At the DFT-HSE06 level, SrAgAlGa5 (P4mm) shows a ΔE_f of -0.24 eV atom⁻¹. At the DFT (LDA) level, Zn2SiO4-I (remark: doubtful: it includes the strain energy of another functional's geometry) shows a ΔE_f of -2.36 eV atom⁻¹. In experiments on it, the formation enthalpy is -391.3 kcal/mol (298 K). According to rVV10, HfVSe4 (P21/m) has a ΔE_f of -0.92 eV atom⁻¹. At the r2SCAN+SOC level, Hf2S (P-3m1) (remark: doubtful: it includes the strain energy of another functional's geometry) shows a ΔE_f of -1.15 eV atom⁻¹. At the SevenNet-0+D3(BJ) (machine-learned potential) level, LaYBiSc3O9 (Cm) shows a ΔE_f of -3.16 eV atom⁻¹. At the SevenNet-0 (machine-learned potential) level, ordered Mg0.25Cd0.75O (Pmmm) shows a ΔE_f of -1.41 eV atom⁻¹. According to PET-OMAD-S (machine-learned potential), Ba2SbAs3P2 (P1) has a ΔE_f of -0.59 eV atom⁻¹. At the DFT-PBEsol level, Y4Cd4Al3Ga (Imm2) shows a ΔE_f of -0.44 eV atom⁻¹. At the DFT-PBEsol level, MnFe5 (P6/mmm) shows a ΔE_f of 0.12 eV atom⁻¹. At the DFT-HSE06 level, Co3AgPd2Sb6 (R-3) shows a ΔE_f of -0.14 eV atom⁻¹. At the optB88-vdW level, Ti4TaRu (C2/m) (remark: doubtful: it includes the strain energy of another functional's geometry) shows a ΔE_f of -0.27 eV atom⁻¹. At the DFT-PBEsol level, CsVSe2 (C2/c) shows a ΔE_f of -0.94 eV atom⁻¹. According to DFT-r2SCAN, BaGe7P12 (R-3) has a ΔE_f of -0.22 eV atom⁻¹. At the SCAN+rVV10 level, Hf3SnSe8 (P2/m) shows a ΔE_f of -1.15 eV atom⁻¹. At the DFT-r2SCAN level, In3TiSn2O6 (C2/m) shows a ΔE_f of -1.53 eV atom⁻¹. At the r2SCAN+rVV10 level, Sc2C3N6 (R32) (remark: doubtful: it includes the strain energy of another functional's geometry) shows a ΔE_f of -0.89 eV atom⁻¹.